Calculations on Sr4Sn11ReO16 [#1] with r2SCAN yield a formation energy of -1.72 eV atom⁻¹.
Calculations on In2S3 [#166] with r2SCAN+rVV10 yield an interlayer sliding barrier of 1.99 meV Å⁻².
Calculations on Ce2Pd2Pb [#127] with r2SCAN yield a crystallographic density Dx of 9.54 g cm⁻³, an energy above the lowest-energy combination of other phases of -57 meV/atom, a cohesive energy of 4.63 eV atom⁻¹ and a density of states at the Fermi energy of 0.77 per eV per atom.
Calculations on ZrRhZn [Cmcm] with r2SCAN yield a mean atomic volume of 16.8 Å³ per atom.
Calculations on Au3Sn4 [#166] with r2SCAN+rVV10 yield a formation energy of -0.10 eV atom⁻¹.
With r2SCAN, we obtain for Sc6CoRu5 [#71] an incompressibility of 137 GPa.
With HSE06+TS (on r2SCAN+rVV10's structures), we obtain for Bi2OSe2 [#129] (scheme: MBD-FI, parts: layers) an exfoliation energy per unit area (HSE06+TS-vdW) of 32.8 meV Å⁻².
Calculations on BaFe2As2(001) [#139] (slab: large) with RPBE yield an E_ads(N) from RPBE of 1.23 eV.
With r2SCAN, we obtain for BiAl2Se4 [#126] a formation energy of -0.87 eV atom⁻¹.
With LDA, we obtain for Ca2InN [#63] a net magnetic moment μ of 0.00 Bohr magnetons per atom.
With r2SCAN, we obtain for Mg16Co15PdGe16 [#121] an incompressibility of 81 GPa.
Calculations on BaNbO2N [#123] with r2SCAN+rVV10 yield a formation energy of -2.54 eV atom⁻¹.